First-principles data

At the r2SCAN on HSE06 geometries level, a C–C defect pair (C$_{N}$–C$_{B}$) in zincblende boron nitride (charge state +1, total spin 1/2, point group approx. Cs) shows a combined contribution of all boron atoms to the net spin magnetisation of 0.10 electrons, a combined contribution of all carbon atoms to the net spin magnetisation of 0.24 electrons and a combined contribution of all nitrogen atoms to the net spin magnetisation of 0.66 electrons.